DFT results

Si (#227), Si-site Rh at a full 60° dislocation, Burgers vector 1/2⟨110⟩, line along ⟨110⟩, glide plane (111), core structure: glide set, with a 5/7 ring and its core atoms paired along the line, one defect per 15.4 Å of line by DFT-r2SCAN (remark: this method missed its lab check) -> E_b to the dislocation (q = 0, E_b > 0 attractive) 1.11 eV, E_b to the dislocation (q = -1, E_b > 0 attractive) 1.51 eV
Zr adatom on W(110) by r²SCAN+rVV10 -> d_min(adatom–W) at the saddle point of the lowest-energy hopping path 2.60 Å, transition-state height above the clean surface's topmost atom, for the lowest-barrier hop 2.14 Å, q_Bader at the saddle point of the easiest hop 0.91 e, magnitude of the adatom's Hirshfeld magnetic moment (spin only) at the easiest hop's transition state 0.55 Bohr magnetons
the reaction hfac* + N2H4* → Hhfac* + NH2NH* on Ir(100), Hhfac: hexafluoroacetylacetone (enol), hfac: hexafluoroacetylacetonate by r²SCAN+rVV10//rev-vdW-DF2 (remark: not checked against measurements) -> reaction energy relative to isolated adsorbed species, without coadsorbate interactions -0.28 eV
Ge, fluorine-oxygen pair (F_{i}–O_{i}), Cs-symmetric defect with net charge +1, using measured cell parameters by DFT-PBEsol -> O–Ge separation averaged over 2 neighbours of the defect's oxygen atom (64-site supercell, single-k-point sampling) 1.808 Å, minimum F-Ge bond distance at the defect in the 64-site cell with one k-point 1.910 Å
a-HfO2 (6.7 OH/nm²), surface O atom (bonded to H and Hf, and to Si of the adsorbate; 1.3 Å below the adsorbate-free surface's top heavy atom) beside intact adsorbed SiH2, adsorbed at an areal density of 0.84/nm² by PBEsol ΔSCF on r²SCAN+rVV10 geometries (remark: its lab check passed, but had no case like this; one small patch, and a learned potential made the glass; at best metastable, as a reacted form is lower; a bond of the surface opens) -> O 1s core ionization energy (relative to the vacuum level of the surface with no adsorbate, calibrated using one experimental peak) 537.03 eV, O 1s core-level shift with respect to the substrate line 2.51 eV
bromellite (BeO), lithium on the beryllium site (LiBe), defect charge of -1 by DFT-r2SCAN (remark: such values missed their lab check, which had only other elements; functionals differ on Be's initial-state shifts) -> initial-state E_B(defective) − E_B(pristine) for Be 1s, averaged over 10 atoms 2.7 Å from the defect center -0.81 eV
O interstitial defect in the vicinity of the monoclinic HfO2(001)/a-SiO2 interface, 5.1 Å into the monoclinic HfO2 from interface 2, bonded to 3 Hf + 1 O at charge +2, bonded to 3 Hf at charge -2 by DFT-r2SCAN (remark: one site in one model; the defect moves or rebonds away from this site; the same calculation in HSE06 missed its lab check) -> Hubbard U of the defect level, U_eff, with q = 0 as the middle charge state 0.93 eV, Hubbard U of the defect level, U_eff, with q = -1 as the middle charge state -0.22 eV
SiIN(CH3)2* → N(CH3)2* + SiI* on Si/Ti-terminated Ti5Si3(0001) by r²SCAN+rVV10//rev-vdW-DF2 (remark: the same calculation in rev-vdW-DF2 missed its lab check; run without spin, with rev-vdW-DF2's change with spin added; the program warned about an electronic state) -> energy barrier for the surface reaction from the adsorbed initial state 1.26 eV
ordered In0.75Al0.25As (#215), gold on the aluminum site (AuAl), chemically ordered alloy by DFT-HSE06 -> shortest Au–As bond length, q = +1 2.48 Å, distance of the Au atom from the lattice site, charge +1 0.18 Å, shortest Au–As bond length, q = 0 2.51 Å, distance of the Au atom from the lattice site, charge 0 0.06 Å
AlBrI2 on aluminum-terminated D0₂₃-structured ZrAl3(110) by r²SCAN+rVV10//rev-vdW-DF2 (remark: the same calculation in rev-vdW-DF2 missed its lab check on binding energies; some starts fell apart, so it may be short-lived) -> harmonic-oscillator adsorption free energy at 10 Pa, 200 °C -1.29 eV, harmonic-oscillator adsorption free energy at 10 Pa, 300 °C -1.02 eV, harmonic-oscillator adsorption free energy at 10 Pa, 400 °C -0.75 eV
reaction Rh(EtCp)(CO)2* → Rh(cyclo[C(CHCH3)CHCHCHCH])(CO)2* + H* on Rh(111) precovered with 7.6 CO per nm², simulation cell of 1.57 nm² in the surface plane by optB88-vdW//rev-vdW-DF2 (remark: the same calculation in rev-vdW-DF2 missed its lab check on clean surfaces' barriers) -> energy barrier for the surface reaction from the adsorbed initial state 0.78 eV, transition-state destabilization relative to the clean surface, both energies referenced to the gas (positive = less stable) 0.52 eV
monoclinic ZrO2 (#14), palladium on the zirconium site (PdZr), net magnetization 1 μB (q = -1), 0 μB (q = -2), metastable geometry for q = -1 by DFT-HSE06 (remark: the host also self-traps holes; such energies were too low in their lab check) -> vertical luminescence energy for valence-band hole capture, initial defect charge -2 0.92 eV, Franck-Condon photoionization energy for hole release from charge -1 3.27 eV